[r2SCAN] Sr4In2N in I41/amd, neutral N vacancy: change of the net moment by a vacancy = 0.00 μB
[r2SCAN] ScAc2N3 in C2/c, neutral missing nitrogen atom: change of the net moment by a vacancy = 1 μB
[r2SCAN] Rb2B10O14(OH)4·H2O in P-1, neutral O vacancy: change of the net moment by a vacancy = 0.00 μB
[r2SCAN] Cs11La13N2Se3S20 in Pm, neutral La vacancy: change of the net moment by a vacancy = 1 μB
[r2SCAN+rVV10] Mg4Zn4As2Te3Se2 in R3m, neutral Te vacancy: change of the net moment by a vacancy = 0.00 μB
[r2SCAN] Ta2Te2O11 in Pnma, neutral missing oxygen atom: change of the net moment by a vacancy = 0.00 μB
[r2SCAN+rVV10] In8Cd3HgSe16 in P-4, neutral missing indium atom: change of the net moment by a vacancy = 1 μB
[r2SCAN+rVV10] Mg2ZrN2 in P-3m1, neutral N vacancy: change of the net moment by a vacancy = 0.00 μB
[r2SCAN] Ca4SiTe2 in I-42d, neutral Te vacancy: change of the net moment by a vacancy = 0.00 μB
[r2SCAN] orthorhombic perovskite scandium aluminate, neutral missing scandium atom: change of the net moment by a vacancy = 3 μB
[r2SCAN] Zn6Ba5TlLi5K6GeF36 in Cm, neutral missing zinc atom: change of the net moment by a vacancy = 0.00 μB
[r2SCAN] TaHfBa2O6 in P-3m1, neutral missing oxygen atom: change of the net moment by a vacancy = 0.00 μB
[r2SCAN+rVV10] aluminum vanadate in Cmcm, neutral missing oxygen atom: change of the net moment by a vacancy = 2 μB
[r2SCAN+rVV10] Ir2La4Te in R-3m, neutral missing lanthanum atom: change of the net moment by a vacancy = 0.00 μB
[r2SCAN] Nb5Hf2C5 in P-1, neutral missing carbon atom: change of the net moment by a vacancy = 0.00 μB
[r2SCAN] NbO5As in Pna21, neutral missing oxygen atom: change of the net moment by a vacancy = 0.00 μB
[r2SCAN+rVV10] LaCdAsSe in P3m1, neutral Se vacancy: change of the net moment by a vacancy = 0.00 μB
[r2SCAN] Al8Cu6LaTlO24 in Pm-3, neutral missing oxygen atom: change of the net moment by a vacancy = 0.00 μB
[r2SCAN+U] Mn6Sr5KO18 in P63/mcm, neutral missing oxygen atom: change of the net moment by a vacancy = 0.00 μB
[r2SCAN] TaUC2 in P63/mmc, neutral missing carbon atom: change of the net moment by a vacancy = 1.43 μB
[r2SCAN+U] NiMg2LiO4 in C2/m, neutral missing lithium atom: change of the net moment by a vacancy = -3 μB
[r2SCAN] Ni6Bi4O19 in I23, neutral missing oxygen atom: change of the net moment by a vacancy = 0.00 μB
[r2SCAN+rVV10] Sb8O9 in R3m, neutral missing antimony atom: change of the net moment by a vacancy = 1 μB
[r2SCAN] Ca8Au3Si12 in P2, neutral Ca vacancy: change of the net moment by a vacancy = 0.00 μB
[r2SCAN] Pb4PtIr3O14 in R-3m, neutral O vacancy: change of the net moment by a vacancy = 0.00 μB
[r2SCAN] NbSn2LuO6 in R3, neutral missing niobium atom (remark: unsure): change of the net moment by a vacancy = 0.00 μB
[r2SCAN] Na2MoO4 in Fd-3m, neutral O vacancy: change of the net moment by a vacancy = 0.00 μB
[r2SCAN+rVV10] K12Hg2BiTe5 in R-3m, neutral Te vacancy: change of the net moment by a vacancy = 0.32 μB
[r2SCAN] NaTlCu12Al16Th2O48 in Cmmm, neutral O vacancy: change of the net moment by a vacancy = 2 μB
[r2SCAN] Ba2CeYTi2N6 in P21, neutral N vacancy: change of the net moment by a vacancy = 0.96 μB
[r2SCAN] CuPt-ordered GaInP2, neutral missing indium atom: change of the net moment by a vacancy = 1.21 μB
[r2SCAN] TbCeSe3 in Fddd, neutral missing terbium atom (remark: 4f moments left out): change of the net moment by a vacancy = 0.29 μB